DFT results

crystal, case, theory, remark, result
isolated system of one neutral calcium atom and one neutral lead atom, "calcium projectile, lead target at rest, energies in the laboratory system, classical scattering by the repulsive branch of the lowest state identified", scalar-relativistic r2SCAN, not checked against measurements, nuclear stopping cross section (at 119 eV) 163 eV Å²; nuclear stopping cross section (at 358 eV) 295 eV Å²; nuclear stopping cross section (at 1193 eV) 524 eV Å²; nuclear stopping cross section (at 3580 eV) 817 eV Å²
isolated system of one neutral silicon atom and one neutral technetium atom, "silicon projectile, technetium target at rest, energies in the laboratory system, classical scattering by the repulsive branch of the lowest state identified", scalar-relativistic r2SCAN, not checked against measurements, nuclear stopping cross section (at 129 eV) 164 eV Å²; nuclear stopping cross section (at 386 eV) 300 eV Å²; nuclear stopping cross section (at 1287 eV) 494 eV Å²; nuclear stopping cross section (at 3861 eV) 711 eV Å²
isolated system of one neutral tantalum atom and one neutral osmium atom, "tantalum projectile, osmium target at rest, energies in the laboratory system, classical scattering by the repulsive branch of the lowest state identified", scalar-relativistic r2SCAN, not checked against measurements, nuclear stopping cross section (at 195 eV) 483 eV Å²; nuclear stopping cross section (at 585 eV) 1010 eV Å²; nuclear stopping cross section (at 1951 eV) 2080 eV Å²; nuclear stopping cross section (at 5854 eV) 3710 eV Å²
isolated system of one neutral lanthanum atom and one neutral lutetium atom, "lutetium projectile, lanthanum target at rest, energies in the laboratory system, classical scattering by the repulsive branch of the lowest state identified", scalar-relativistic r2SCAN, not checked against measurements, nuclear stopping cross section (at 226 eV) 621 eV Å²; nuclear stopping cross section (at 678 eV) 1210 eV Å²; nuclear stopping cross section (at 2260 eV) 2330 eV Å²; nuclear stopping cross section (at 6779 eV) 3960 eV Å²
isolated system of one neutral nitrogen atom and one neutral antimony atom, "antimony projectile, nitrogen target at rest, energies in the laboratory system, classical scattering by the repulsive branch of the lowest state identified", scalar-relativistic r2SCAN, not checked against measurements, nuclear stopping cross section (at 969 eV) 546 eV Å²; nuclear stopping cross section (at 2908 eV) 938 eV Å²; nuclear stopping cross section (at 9693 eV) 1520 eV Å²; nuclear stopping cross section (at 29078 eV) 2010 eV Å²
isolated system of one neutral aluminum atom and one neutral cobalt atom, "aluminum projectile, cobalt target at rest, energies in the laboratory system, classical scattering by the repulsive branch of the lowest state identified", scalar-relativistic r2SCAN, not checked against measurements, nuclear stopping cross section (at 146 eV) 177 eV Å²; nuclear stopping cross section (at 437 eV) 319 eV Å²; nuclear stopping cross section (at 1458 eV) 509 eV Å²; nuclear stopping cross section (at 4373 eV) 699 eV Å²
isolated system of one neutral hydrogen atom and one neutral bismuth atom, "bismuth projectile, hydrogen target at rest, energies in the laboratory system, classical scattering by the repulsive branch of the lowest state identified", scalar-relativistic r2SCAN, not checked against measurements, nuclear stopping cross section (at 20832 eV) 266 eV Å²; nuclear stopping cross section (at 62497 eV) 387 eV Å²; nuclear stopping cross section (at 208322 eV) 498 eV Å²; nuclear stopping cross section (at 624965 eV) 542 eV Å²
an isolated pair of neutral V and Ru atoms, "lowest electronic state found, classical scattering by the repulsive part of the potential, Ru striking V at rest, by laboratory energy", scalar-relativistic r2SCAN, not checked against measurements, nuclear stopping cross section (at 298 eV) 470 eV Å²; nuclear stopping cross section (at 895 eV) 930 eV Å²; nuclear stopping cross section (at 2984 eV) 1790 eV Å²; nuclear stopping cross section (at 8952 eV) 2780 eV Å²
isolated system of one neutral nitrogen atom and one neutral palladium atom, "palladium projectile, nitrogen target at rest, energies in the laboratory system, classical scattering by the repulsive branch of the lowest state identified", scalar-relativistic r2SCAN, not checked against measurements, nuclear stopping cross section (at 860 eV) 434 eV Å²; nuclear stopping cross section (at 2579 eV) 800 eV Å²; nuclear stopping cross section (at 8598 eV) 1360 eV Å²; nuclear stopping cross section (at 25793 eV) 1830 eV Å²
an isolated pair of neutral Mn and I atoms, "lowest electronic state found, classical scattering by the repulsive part of the potential, I striking Mn at rest, by laboratory energy", scalar-relativistic r2SCAN, not checked against measurements, nuclear stopping cross section (at 331 eV) 642 eV Å²; nuclear stopping cross section (at 993 eV) 1190 eV Å²; nuclear stopping cross section (at 3310 eV) 2090 eV Å²; nuclear stopping cross section (at 9930 eV) 3300 eV Å²
an isolated pair of neutral Pd and Ba atoms, "lowest electronic state found, classical scattering by the repulsive part of the potential, Pd striking Ba at rest, by laboratory energy", scalar-relativistic r2SCAN, not checked against measurements, nuclear stopping cross section (at 177 eV) 454 eV Å²; nuclear stopping cross section (at 532 eV) 915 eV Å²; nuclear stopping cross section (at 1775 eV) 1770 eV Å²; nuclear stopping cross section (at 5325 eV) 2870 eV Å²
an isolated pair of neutral Cu and La atoms, "lowest electronic state found, classical scattering by the repulsive part of the potential, La striking Cu at rest, by laboratory energy", scalar-relativistic r2SCAN, not checked against measurements, nuclear stopping cross section (at 319 eV) 583 eV Å²; nuclear stopping cross section (at 956 eV) 1130 eV Å²; nuclear stopping cross section (at 3186 eV) 2170 eV Å²; nuclear stopping cross section (at 9558 eV) 3480 eV Å²
isolated system of one neutral fluorine atom and one neutral zinc atom, "zinc projectile, fluorine target at rest, energies in the laboratory system, classical scattering by the repulsive branch of the lowest state identified", scalar-relativistic r2SCAN, not checked against measurements, nuclear stopping cross section (at 444 eV) 377 eV Å²; nuclear stopping cross section (at 1332 eV) 649 eV Å²; nuclear stopping cross section (at 4441 eV) 1030 eV Å²; nuclear stopping cross section (at 13324 eV) 1420 eV Å²
isolated system of one neutral carbon atom and one neutral indium atom, "carbon projectile, indium target at rest, energies in the laboratory system, classical scattering by the repulsive branch of the lowest state identified", scalar-relativistic r2SCAN, not checked against measurements, nuclear stopping cross section (at 110 eV) 50.7 eV Å²; nuclear stopping cross section (at 331 eV) 87.3 eV Å²; nuclear stopping cross section (at 1105 eV) 142 eV Å²; nuclear stopping cross section (at 3314 eV) 185 eV Å²
an isolated pair of neutral F and Au atoms, "lowest electronic state found, classical scattering by the repulsive part of the potential, Au striking F at rest, by laboratory energy", scalar-relativistic r2SCAN, not checked against measurements, nuclear stopping cross section (at 1137 eV) 584 eV Å²; nuclear stopping cross section (at 3410 eV) 1080 eV Å²; nuclear stopping cross section (at 11368 eV) 1890 eV Å²; nuclear stopping cross section (at 34103 eV) 2790 eV Å²
an isolated pair of neutral Hf and Re atoms, "lowest electronic state found, classical scattering by the repulsive part of the potential, Re striking Hf at rest, by laboratory energy", scalar-relativistic r2SCAN, not checked against measurements, nuclear stopping cross section (at 204 eV) 502 eV Å²; nuclear stopping cross section (at 613 eV) 1040 eV Å²; nuclear stopping cross section (at 2043 eV) 2140 eV Å²; nuclear stopping cross section (at 6130 eV) 3840 eV Å²
isolated system of one neutral sodium atom and one neutral scandium atom, "scandium projectile, sodium target at rest, energies in the laboratory system, classical scattering by the repulsive branch of the lowest state identified", scalar-relativistic r2SCAN, not checked against measurements, nuclear stopping cross section (at 296 eV) 385 eV Å²; nuclear stopping cross section (at 887 eV) 593 eV Å²; nuclear stopping cross section (at 2955 eV) 912 eV Å²; nuclear stopping cross section (at 8866 eV) 1160 eV Å²
isolated system of one neutral selenium atom and one neutral bromine atom, "selenium projectile, bromine target at rest, energies in the laboratory system, classical scattering by the repulsive branch of the lowest state identified", scalar-relativistic r2SCAN, not checked against measurements, nuclear stopping cross section (at 199 eV) 433 eV Å²; nuclear stopping cross section (at 596 eV) 790 eV Å²; nuclear stopping cross section (at 1988 eV) 1420 eV Å²; nuclear stopping cross section (at 5965 eV) 2240 eV Å²
isolated system of one neutral sulfur atom and one neutral argon atom, "sulfur projectile, argon target at rest, energies in the laboratory system, classical scattering by the repulsive branch of the lowest state identified", scalar-relativistic r2SCAN, not checked against measurements, nuclear stopping cross section (at 180 eV) 298 eV Å²; nuclear stopping cross section (at 541 eV) 514 eV Å²; nuclear stopping cross section (at 1803 eV) 737 eV Å²; nuclear stopping cross section (at 5408 eV) 949 eV Å²
isolated system of one neutral zinc atom and one neutral tantalum atom, "tantalum projectile, zinc target at rest, energies in the laboratory system, classical scattering by the repulsive branch of the lowest state identified", scalar-relativistic r2SCAN, not checked against measurements, nuclear stopping cross section (at 377 eV) 636 eV Å²; nuclear stopping cross section (at 1130 eV) 1220 eV Å²; nuclear stopping cross section (at 3768 eV) 2350 eV Å²; nuclear stopping cross section (at 11303 eV) 3980 eV Å²
an isolated pair of neutral Al and As atoms, "lowest electronic state found, classical scattering by the repulsive part of the potential, As striking Al at rest, by laboratory energy", scalar-relativistic r2SCAN, not checked against measurements, nuclear stopping cross section (at 378 eV) 464 eV Å²; nuclear stopping cross section (at 1133 eV) 807 eV Å²; nuclear stopping cross section (at 3777 eV) 1360 eV Å²; nuclear stopping cross section (at 11330 eV) 1880 eV Å²
an isolated pair of neutral F and Ru atoms, "lowest electronic state found, classical scattering by the repulsive part of the potential, F striking Ru at rest, by laboratory energy", scalar-relativistic r2SCAN, not checked against measurements, nuclear stopping cross section (at 119 eV) 86.0 eV Å²; nuclear stopping cross section (at 356 eV) 156 eV Å²; nuclear stopping cross section (at 1188 eV) 272 eV Å²; nuclear stopping cross section (at 3564 eV) 378 eV Å²
isolated system of one neutral yttrium atom and one neutral rhodium atom, "rhodium projectile, yttrium target at rest, energies in the laboratory system, classical scattering by the repulsive branch of the lowest state identified", scalar-relativistic r2SCAN, not checked against measurements, nuclear stopping cross section (at 216 eV) 477 eV Å²; nuclear stopping cross section (at 647 eV) 963 eV Å²; nuclear stopping cross section (at 2157 eV) 1870 eV Å²; nuclear stopping cross section (at 6472 eV) 2940 eV Å²
isolated system of one neutral magnesium atom and one neutral cobalt atom, "magnesium projectile, cobalt target at rest, energies in the laboratory system, classical scattering by the repulsive branch of the lowest state identified", scalar-relativistic r2SCAN, not checked against measurements, nuclear stopping cross section (at 141 eV) 162 eV Å²; nuclear stopping cross section (at 424 eV) 285 eV Å²; nuclear stopping cross section (at 1412 eV) 446 eV Å²; nuclear stopping cross section (at 4237 eV) 615 eV Å²